Cs2K2NiO4 (Cm) / DFT-LDA / net moment 0.22 μB per atom
V2PdAu5 intermetallic (I4/mmm) / HSEsol / net moment 0.80 μB per atom
Ni5Ge (nickel germanide) (C2/m), (100) facet, 11.0 Å thick / r2SCAN+rVV10 / net moment 0.35 μB per atom
UOS (P4/nmm), (100) surface, 3.7 Å film / r2SCAN+SOC / net moment 0.63 μB per atom
UCuSb2 (uranium copper antimonide) (P4/nmm), (100) facet, 6.4 Å thick / rMS-RPBEl / net moment 0.60 μB per atom
VTe5 (vanadium telluride) (Cmcm) / r2SCAN+D3(BJ) / net moment 0.17 μB per atom
FeNb2O6 (iron niobium oxide) (C2/m), (010) facet, 7.5 Å thick / r²SCAN / net moment 0.44 μB per atom
Pb2TaRuO6 (lead tantalum ruthenium oxide) (R-3), (11-20) facet, 8.5 Å thick / r²SCAN / net moment 0.10 μB per atom